First-principles data

Within r2SCAN, inverse Heusler Mn2CoSi (F-43m, #216) is found to have a shear modulus of 117 GPa and a Young's modulus of 284 GPa.

Within r2SCAN, ThSi (thorium silicide) (Cmcm, #63) (ISPIN = 1) is found to have a shear modulus of 31.3 GPa and a Young's modulus of 85.2 GPa.

Within r2SCAN, NaAlS2 (sodium aluminum sulfide) (I-42d, #122) is found to have a shear modulus of 14 GPa and a Young's modulus of 38 GPa.

Within r2SCAN+U, AlTi2O5 (aluminum titanium oxide) (Cmcm, #63) is found to have a shear modulus of 83 GPa and a Young's modulus of 219 GPa.

AuGa (Pnma) was studied in r2SCAN, where its shear modulus equals 28 GPa and its Young's modulus equals 76 GPa.

Within PBEsol, TiRe (Pm-3m) is found to have a shear modulus of 89 GPa and a Young's modulus of 238 GPa.

Within r2SCAN+rVV10, Ag2GeSeS2 (Cmc21, #36) is found to have a shear modulus of 12 GPa and a Young's modulus of 33 GPa.

SbAsSe3 (Pnma, #62) was studied in r2SCAN+rVV10, where its shear modulus equals 17 GPa and its Young's modulus equals 43 GPa.

ordered W0.5Mo0.5O2 (P21/c, #14) was studied in r2SCAN+U, where its shear modulus equals 99 GPa and its Young's modulus equals 259 GPa.

Within PBEsol, intermetallic MnPd3Zn12 (P4/mmm, #123) is found to have a shear modulus of 45 GPa and a Young's modulus of 122 GPa.

Within r2SCAN, intermetallic Ta2MnAl3 (Cmcm, #63) is found to have a shear modulus of 116 GPa and a Young's modulus of 281 GPa.

In2AlN3 (indium aluminum nitride) (P63mc, #186) (ISPIN = 1) was studied in r2SCAN, where its shear modulus equals 68.7 GPa and its Young's modulus equals 180 GPa.

Within r2SCAN, Tb4CdS2 (terbium cadmium sulfide) (Cmcm, #63) is found to have a shear modulus of 35 GPa and a Young's modulus of 90 GPa.

Li2BiS3 (lithium bismuth sulfide) (P-1, #2) was studied in r2SCAN, where its shear modulus equals 11 GPa and its Young's modulus equals 29 GPa.

Mg3N2 (magnesium nitride) (Pn-3m, #224) was studied in r2SCAN, where its shear modulus equals 89 GPa and its Young's modulus equals 211 GPa.

Within r2SCAN, Ti3ZnN (titanium zinc nitride) (Cmcm, #63) is found to have a shear modulus of 106 GPa and a Young's modulus of 260 GPa.